- TiZrO4 (titanium zirconium oxide) [C2/m, #12], [001] axis strained uniaxially by -3%: PET-OMat-S (machine-learned potential) E(ε) − E(0) 6.067 meV/atom, axial stress under uniaxial loading (tensile positive) -4.681 GPa
- Sc2Cu2Al2InSn [Cmmm, #65], +2.25% (100) biaxial strain, out-of-plane dimension fixed: PET-MAD-S 1.6 (machine-learned potential) E(ε) − E(0) 10.21 meV/atom, ⟨σ∥⟩ (tension positive) 3.875 GPa
- Ga5Al2P4Sb3 [R3m], +2.4% biaxial strain in the (10-10) plane, other dimensions held: PET-OMAD-S (machine-learned potential) E(ε) − E(0) 12.17 meV/atom, ⟨σ∥⟩ (tension positive) 3.277 GPa
- TiRuAl2 [F-43m], +0.75% biaxial strain in the (111) plane: MACE-MPA-0 (machine-learned potential) E(ε) − E(0) 1.415 meV/atom, ⟨σ∥⟩ (tension positive) 2.012 GPa
- monoclinic CaGe2O5, strained +5.4% in shear between [100] and [010]: PET-MAD-S 1.6 (machine-learned potential) E(ε) − E(0) 6.001 meV/atom, τ_shear 3.141 GPa
- α-Bi2O3 [P21/c, #14], biaxially strained by +4.5% in the (001) plane: PBEsol E(ε) − E(0) 20.93 meV/atom, ⟨σ∥⟩ (tension positive) 4.024 GPa
- Sr2Fe4GeP3 [Amm2, #38], strained +1.5% in shear between [100] and [010]: PET-OMat-S (machine-learned potential) E(ε) − E(0) 0.853 meV/atom, τ_shear 1.118 GPa
- chalcopyrite AgGaS2, [100] axis strained uniaxially by +1%: WC E(ε) − E(0) 0.306 meV/atom, axial stress under uniaxial loading (tensile positive) 0.401 GPa
- Pb5HgSe6 (lead mercury selenide) [C2/m, #12], biaxially strained by -0.75% in the (001) plane: PET-OMAD-S (machine-learned potential) E(ε) − E(0) 0.472 meV/atom, ⟨σ∥⟩ (tension positive) -0.371 GPa
- TlCu3Se2 (thallium copper selenide) [C2/m, #12], biaxially strained by +3% in the (001) plane: PBEsol E(ε) − E(0) 6.645 meV/atom, ⟨σ∥⟩ (tension positive) 1.822 GPa
- Ge3SeTe2 [Pmmn, #59], biaxially strained by -1% in the (100) plane: PBEsol E(ε) − E(0) 1.942 meV/atom, ⟨σ∥⟩ (tension positive) -1.150 GPa
- CaScSb2 (calcium scandium antimonide) [I4/mmm, #139], biaxially strained by +2.4% in the (001) plane: HSE06 (remark: doubtful) E(ε) − E(0) 9.198 meV/atom
- intermetallic PdAg2Cu3Sn6 [P3m1, #156], [0001] axis strained uniaxially by +2%: PET-OMAD-S (machine-learned potential) E(ε) − E(0) 2.306 meV/atom, axial stress under uniaxial loading (tensile positive) 1.804 GPa
- W2SSe2Te [P3m1], +1.6% biaxial strain in the (0001) plane, other dimensions held: rev-vdW-DF2 E(ε) − E(0) 6.565 meV/atom, ⟨σ∥⟩ (tension positive) 3.348 GPa
- CaCuO2 (calcium copper oxide) [Cmmm, #65], biaxially strained by +1.5% in the (010) plane: MACE-MPA-0 (machine-learned potential) E(ε) − E(0) 4.594 meV/atom, ⟨σ∥⟩ (tension positive) 3.961 GPa
- NbAs2 (niobium arsenide) [C2/m, #12], biaxially strained by -1.2% in the (001) plane: r2SCAN E(ε) − E(0) 5.204 meV/atom, ⟨σ∥⟩ (tension positive) -3.724 GPa
- Ta2W3N5 [Amm2], +2% biaxial strain in the (001) plane, other dimensions held: PET-OMat-S (machine-learned potential) E(ε) − E(0) 21.71 meV/atom, ⟨σ∥⟩ (tension positive) 15.51 GPa
- Ti6O [P-31m], +2% uniaxial strain along [0001], other dimensions held: GFN1-xTB (tight binding) E(ε) − E(0) 5.983 meV/atom, axial stress under uniaxial loading (tensile positive) 4.647 GPa
- LaY3Co2In2 [Cm], +2% biaxial strain in the (001) plane, other dimensions held: PET-OMat-S (machine-learned potential) E(ε) − E(0) 7.254 meV/atom, ⟨σ∥⟩ (tension positive) 2.216 GPa
- La9Co2NiBi3 [P-3m1], +2.4% uniaxial strain along [1-100]: PBEsol E(ε) − E(0) 2.758 meV/atom, axial stress under uniaxial loading (tensile positive) 1.156 GPa
- InGa4P3Sb2 [Imm2, #44], [001] axis strained uniaxially by -0.8%: PBEsol E(ε) − E(0) 0.348 meV/atom, axial stress under uniaxial loading (tensile positive) -0.541 GPa
- NbCo2NiSi5 (niobium cobalt nickel silicide) [P3m1, #156], [1-100] axis strained uniaxially by +0.5%: PET-MAD-S 1.6 (machine-learned potential) E(ε) − E(0) 0.259 meV/atom, axial stress under uniaxial loading (tensile positive) 1.191 GPa
- intermetallic IrAl2 [Fm-3m, #225], uniaxial strain ∥ [111]: +2%, transverse dimensions constant: CHGNet 0.3.0 (machine-learned potential) E(ε) − E(0) 2.963 meV/atom, axial stress under uniaxial loading (tensile positive) 2.763 GPa
- Pt7Pd [Fm-3m], +2.25% biaxial strain in the (001) plane, other dimensions held: GFN1-xTB (tight binding) E(ε) − E(0) 20.93 meV/atom, ⟨σ∥⟩ (tension positive) 7.542 GPa
- Pb2SeS [P4/mmm], +4.5% shear strain between [001] and [110]: PBEsol E(ε) − E(0) 3.032 meV/atom, τ_shear 0.820 GPa
- InWN3 (indium tungsten nitride) [Pmc21, #26], biaxially strained by +1% in the (001) plane: PET-OMAD-S (machine-learned potential) E(ε) − E(0) 1.990 meV/atom, ⟨σ∥⟩ (tension positive) 2.510 GPa
- intermetallic NiTi [P-3, #147], [0001] axis strained uniaxially by +1%: MACE-MPA-0 (machine-learned potential) E(ε) − E(0) 0.391 meV/atom, axial stress under uniaxial loading (tensile positive) 0.924 GPa
- K2MnS2 (potassium manganese sulfide) [Ibam, #72], [100] axis strained uniaxially by +1.5%: MACE-MPA-0+D3(BJ) (machine-learned potential) E(ε) − E(0) 0.362 meV/atom, axial stress under uniaxial loading (tensile positive) 0.297 GPa
- CoNi5O8 [F-43m], +1% biaxial strain in the (111) plane: CHGNet 0.3.0 (machine-learned potential) E(ε) − E(0) 0.898 meV/atom, ⟨σ∥⟩ (tension positive) 1.300 GPa
- Lu3O [P63/mcm], +1.6% biaxial strain in the (10-10) plane: PET-OMat-S (machine-learned potential) E(ε) − E(0) 4.322 meV/atom, ⟨σ∥⟩ (tension positive) 1.937 GPa
- La4NiO8 (lanthanum nickel oxide) [Cmmm, #65], strained +1.5% in shear between [010] and [001]: PET-OMAD-S (machine-learned potential) E(ε) − E(0) -2.344 meV/atom, τ_shear 0.701 GPa
- Hg2Be3Se3Te2 [Cm, #8], uniaxial strain ∥ [010]: +2%, transverse dimensions constant: SevenNet-0 (machine-learned potential) E(ε) − E(0) 2.232 meV/atom, axial stress under uniaxial loading (tensile positive) 1.450 GPa